First-principles data

Within r2SCAN meta-GGA, cubic CsKTa2O6 [Fm-3m] (remark: doubtful: the cell and its end members may not have kept one structure) is found to have an excess enthalpy over a mechanical mixture of Pm-3m KTaO3 and Pm-3m CsTaO3 of 16.32 meV per atom.